Simulation summary

Zr3Bi [P6_3/mmc, No. 194]
functional: DFT (r2SCAN)
volume: 23 Å³/atom

ordered Sn0.5Si0.5O2 [P2, No. 3], biaxial ε∥ = -1%, (001) plane
functional: DFT (PBE)
energy relative to the unstrained cell: 0.502 meV/atom
mean in-plane stress, positive in tension: -0.510 GPa